Formula & Case & Theory & Remark & Energy difference at charge -1 (hydroxyl next to two trapped electrons minus hydride) [eV] \\
\hline
a-In-Nb-O (In:Nb = 5:1) containing an H_i defect & mean over sites & DD-PBE0 & a learned potential made the glass; not checked against measurements; some of its traps are shallow in r2SCAN, and may ionise in a larger cell & -0.62 \\
interstitial H in amorphous In-Y oxide (In:Y = 5:1) & mean over sites & DD-PBE0 & a learned potential made the glass; not checked against measurements; some of its traps are shallow in r2SCAN, and may ionise in a larger cell & -0.43 \\
interstitial H in amorphous Sn-Zn oxide (Sn:Zn = 1:1) & mean over sites & HSE06 hybrid DFT & a learned potential made the glass; not checked against measurements; some of its traps are shallow in r2SCAN, and may ionise in a larger cell & -0.79 \\